Q: What does rev-vdW-DF2 give for the reaction Al(CH3)2* + RhCl(CO)2* → Al(CH3)2Cl* + Rh(CO)2* on Rh(100)?
A: The Rh-Cl distance in the transition state (breaking bond) is 4.21 Å, the Al-Cl distance in the transition state (forming bond) is 2.76 Å, the magnitude of the transition state's imaginary frequency (rigid slab) is 116 cm-1, the net Bader charge on the adsorbate in the transition state is 0.53 e and the zero-point correction to the forward barrier is 0.04 eV.

Q: What does DD-PBE0 on HSE06 geometries give for the carbon–sulfur complex (CO–SO) in monoclinic HfO2 (charge +1, spin 1/2, on the O site with 3 Hf at a mean 2.08 Å and the O site with 3 Hf at a mean 2.08 Å, about C1 symmetry, nucleus: O with 3 Hf at 2.04 to 2.14 Å, 2.77 Å from the atom with the most spin)?
A: The isotropic ¹⁷O hyperfine coupling a is -9.06 MHz, the axial ¹⁷O hyperfine coupling b (A∥ = a + 2b) is -3.26 MHz, the quadrupole coupling eQVzz/h of ¹⁷O is 0.79 MHz and the net spin on the atom (in its Voronoi cell) is 0.022 electrons.

Q: What does rev-vdW-DF2 give for an ordered monolayer of the carboxylic acid C12H24O2 (R-COOH → RCOO* + ½ H2, R = undecyl) on bare Ta(110) (5.21 molecules per nm², 2 per cell) (remark: not checked against measurements; a carboxylate has bent over, and binds through its carbon too)?
A: The reaction energy per molecule (from the uncoated surface and the gas, negative if favourable) is -3.99 eV and the reaction energy per area (from the uncoated surface and the gas, negative if favourable) is -20.8 eV/nm².

Q: What does PBE0-D3(BJ)//ωB97X-D3(BJ) give for the gas-phase formation of PtClF5 and TiCl3F from PtF6 and TiCl4 via ligand exchange (remark: not checked against measurements; strong spin-orbit coupling is left out)?
A: The activation enthalpy at 298 K (from separated reactants, triplet path) is -30.3 kJ/mol.

Task: estimate the DD-r2SCAN result for an aluminum self-interstitial (Al_i) in wurtzite AlN (total magnetization (μB): 1 for q = 0, 0 for q = -1, metastable minimum for q = 0).
Answer: mass-weighted displacement ΔQ between the charge states (0/-1) 4.82 amu^½ Å and largest displacement of an atom between the charge states (0/-1) 0.47 Å

Q: What does PBEsol on r2SCAN geometries give for palladium interstitial in amorphous HfO2 (averaged over the lowest-energy site in each cell) (remark: not checked against measurements; a learned potential made the glass)?
A: The transition level above valence band (+2/0) is 1.51 eV.

Task: estimate the r2SCAN+rVV10 result for monoclinic (P21/c) Hf0.5Zr0.5O2 with Ge on 6.25% of the cation sites and Ce on 6.25% of the cation sites (stress-free, one quasi-random Hf14Zr14Ge2Ce2O64 cell) (remark: not checked against measurements).
Answer: energy relative to the polar Pca21 phase -21.2 meV per formula unit

Q: What does r2SCAN+rVV10 give for a polar tetragonal (P4mm) BaTiO3(001) slab between the (001) faces of two short-circuited chromium electrodes (16 cation planes thick, ending in TiO2 below and BaO above, bcc Cr strained to fit the film, abrupt single-domain model, polarized away from the top interface, at the interface that the polarization points toward) (remark: not checked against measurements)?
A: The distance from the film's outermost cations to the electrode's first plane is 1.80 Å, the buckling of the electrode's first plane is 0.00 Å, the Bader charge of the nearer half of the electrode is 2.90 e/nm², the mean Bader charge of the film's outermost O is -1.27 e and the greatest height of the film's O beyond its outermost cations is -0.08 Å.

Task: estimate the r²SCAN result for CuSbP2Se6 monolayer, CuInP2S6 structure type (in a form with the mobile ion in the middle plane, moved towards the phosphorus, on the polar form's lattice) (remark: not checked against measurements).
Answer: energy relative to the polar form 128.46 meV per 10-atom cell

Q: What does B2GP-PLYP-D3(BJ)//ωB97X-D3(BJ) give for the gas-phase dissociative electron attachment e⁻ + MnCp(CO)(SMe2) → MnCp(SMe2)⁻ (as loosely held pieces) + CO (remark: not checked against measurements; spin-contaminated)?
A: The thermochemical threshold energy at 0 K is 0.15 eV.

Q: What does rev-vdW-DF2//r2SCAN+rVV10 give for the removal of one surface atom as GeCl(g) on partially Cl-substituted Ge(100)-(2×1) with one OH and one H per dimer and all OH on the same side of the row, 3.1 OH nm⁻² exchanged for Cl (A = 1.28 nm² per surface cell) (remark: not checked against measurements; an upper bound)?
A: The removal energy (at the easiest site found, with any ligands taken from the surface) is 4.34 eV.

Task: estimate the HSE06-D3(BJ)//r2SCAN+rVV10 result for a neutral Al atom on Si's site in clean Si(001)-2×1, strained by +1.5% in its plane (2.44 nm² cell) (remark: r2SCAN+rVV10 missed its lab check; a bare dimer is flat rather than buckled in some state; includes a rearrangement of the surface; its electronic state is in doubt; may include the trapping of the dopant's carrier; on this stretched face a flat dimer may be lower).
Answer: segregation energy from the ninth atomic layer to the fourth atomic layer (under a dimer row) (negative if favourable) -0.28 eV

Q: What does GGA-PBEsol give for the band of the Si-O stretch of O bonded to Al and Si (mixed with the Al-O stretch of O bonded to Al and Si; one mode per cell) at the reacting site after the step O-H* + SiMe3(NMe2) → O-SiMe3* + HNMe2 on hydroxylated α-Al2O3(1-102) (4.1 terminal OH/nm², 4.1 bridging OH/nm²) (A_cell = 1.2 nm²) (remark: not checked against measurements; the product may have lower forms)?
A: The infrared intensity (per cell, field normal to the surface) is 190 km/mol.

Q: What does r2SCAN+rVV10 give for wurtzite GaN with Ca on 8.33% of the cation sites and Hf on 8.33% of the cation sites ((0001) film at 0% biaxial strain, one quasi-random Ga40Ca4Hf4N48 cell, uniform polarization reversal through the layered hexagonal structure) (remark: not checked against measurements)?
A: The switching barrier is 440.2 meV per formula unit, the energy of the reversed state relative to the start, with the dopants left in place is 13.6 meV per formula unit and the spontaneous polarization (half the charge switched along c) is 123.6 μC/cm².

Q: What does rev-vdW-DF2//r2SCAN+rVV10 give for the reaction AsH3(g) → AsH2* + H* (dissociative adsorption; AsH2 goes to the Ga adatom and H to the N rest atom) at an adatom and the nearest rest atom (bare Ga and bare N) on clean GaN(000-1)-2×2 with Ga adatoms (1.05 nm² cell) (remark: not checked against measurements)?
A: The adsorption energy before reaction (negative if bound) is -0.57 eV and the reaction energy (from the separated reactants to the product) is -3.17 eV.

Q: What does LAK on r2SCAN+rVV10 geometries give for 2H-stacked WS2 (P63/mmc) in which technetium substitutes for 4.17% of the tungsten atoms (impurity density 7.7×10²⁰ cm⁻³) (bulk layered, fixed cell of the undoped crystal (r2SCAN+rVV10), periodic neutral dopants, C2v site, SOC excluded) (remark: not checked against measurements; another form is close in energy, and other methods may prefer it)?
A: The mean energy of the second-lowest minority-spin Tc d level in the conduction band (above the valence band edge) is 2.13 eV, the bottom of the second-lowest minority-spin Tc d level in the conduction band (above the valence band edge) is 1.97 eV, the top of the second-lowest minority-spin Tc d level in the conduction band (above the valence band edge) is 2.31 eV, the filling of the second-lowest minority-spin Tc d level in the conduction band is 0.0 % and the share on Tc of the second-lowest minority-spin Tc d level in the conduction band is 36 %.

Task: estimate the rev-vdW-DF2 result for the reaction Ti(N(CH3)2)3(Cp)* + H* → Ti(N(CH3)2)2(Cp)* + HN(CH3)2* on Si-terminated TiSi(210) (axes b < c < a) (remark: this method missed its lab check; only an estimate, as no saddle converged; further bonds break past the saddle).
Answer: activation barrier from the separately adsorbed reactants 1.26 eV

Q: What does r²SCAN give for an O atom (bonded to 4 Zn; 2.73 Å from the defect) at an O vacancy with one H 3.0 Å away (charge -1; as H on metal; the missing O was bonded to 1 In and 3 Zn; the metals nearest to the vacant site are Zn at 1.4 Å, Zn at 1.5 Å, In at 2.1 Å, Zn at 2.5 Å and Zn at 3.2 Å) in amorphous In-Zn-O with In:Zn = 1:3 (remark: not checked against measurements; a learned potential made the glass; it may ionize in a larger cell; metals trap two of the electrons, and in HSE06 such forms are almost never as stable as charge +1; without the cell's charged background, about 0.2 eV higher per unit of positive charge; with the core hole its sign may differ)?
A: The initial-state O 1s binding-energy shift (relative to its element's mean in the defect-free film) is -0.12 eV and the initial-state O 1s binding-energy shift (relative to the same atom without the defect) is 0.09 eV.

Task: estimate the r2SCAN ΔSCF result for the aluminum–zinc complex (AlIn–ZnIn) in cubic In2O3 (charge -1, on the In site with 6 O at 2.18 Å and the In site with 6 O at 2.13 to 2.23 Å, atom: Zn with 6 O at 2.06 to 2.35 Å, part of the defect) (remark: such values missed their lab check, which had only other elements).
Answer: core-level Zn 2p binding-energy shift (relative to Zn on In's site at charge -1) 0.14 eV, initial-state part of the Zn 2p shift (relative to Zn on In's site at charge -1) 0.16 eV and final-state (screening) part of the Zn 2p shift (relative to Zn on In's site at charge -1) -0.02 eV

Task: estimate the CCSD(T)//ωB97X-D3(BJ) result for gaseous SiF4(NHMe2) (name: (dimethylamine)tetrafluorosilicon) (remark: not checked against measurements; the ion is at best metastable).
Answer: anion vertical detachment energy (the anion is in loosely held pieces) 2.57 eV

Task: estimate the r2SCAN ΔSCF on r2SCAN+rVV10 geometries result for a C atom (in a molecule with no bond to the surface; bonded to 3 H and In; one of 3 alike) of intact adsorbed InMe3 on H/Ru(0001) (1 ML, fcc hollow) (coverage 0.99 × 10¹⁴ cm⁻²) (remark: its lab check passed, but had no case like this).
Answer: core-level C 1s binding energy (from the Fermi level, calibrated to one measured line) 282.65 eV

Task: estimate the LDA on r2SCAN+rVV10 geometries result for a shorted capacitor of polar (Pca21) Hf0.5Zr0.5O2 (001) between W(110) electrodes (8 cation planes thick, ordered alloy, bcc W strained to fit the film, abrupt single-domain model, polarization counted from cubic fluorite, with 1/2 H added for each outermost cation at its top interface) (remark: not checked against measurements; such voltages were far off in lab checks, mostly with the wrong sign).
Answer: built-in voltage (top electron barrier minus bottom, at zero displacement field) 0.02 V

Q: What does HISS give for near-interface V_O, amorphous Al2O3 on 1L MoS2 (site in the amorphous Al2O3 film, 3.7 Å off interface 1, CN = 3 (Al)) (remark: one site in one model; includes a wider rearrangement of the stack; the defect moves or rebonds away from this site; not converged with the cell's size; a lower structure may be missing; the same calculation in HSE06 missed its lab check)?
A: The effective correlation energy U (charge +1) is -1.27 eV.

Q: What does HSE give for an argon interstitial defect (Ar_i) in corundum-type Ga2O3 (remark: the carriers may be the host's own; a lower state may be missing; the guest may have taken a host atom's site; a further charge may be stable; this method missed its lab check)?
A: The highest stable charge is 4 e.